Simulation summary

Task: estimate the r2SCAN+rVV10 result for lutetium and tantalum co-doped Hf₀.₅Zr₀.₅O₂, monoclinic P21/c polymorph, 3.12% and 3.12% of cation sites respectively (zero external stress, random alloy modelled by one Hf₁₅Zr₁₅LuTaO₆₄ SQS) (remark: not checked against measurements).
Answer: smallest of the three pseudocubic lattice parameters 5.110 Å, length of the middle pseudocubic axis 5.208 Å and longest pseudocubic lattice parameter 5.272 Å

Task: estimate the r²SCAN result for the monoclinic P21/c polymorph of ZrO₂ doped with yttrium (12.5% of metal sites, each cation plane normal to the polar phase's b axis filled before the adjacent one is started) and compensated by oxygen vacancies (3.12% of oxygen sites) (Zr₂₈Y₄O₆₂ supercell, zero stress).
Answer: smallest of the three pseudocubic lattice parameters 5.200 Å, length of the middle pseudocubic axis 5.248 Å and longest pseudocubic lattice parameter 5.338 Å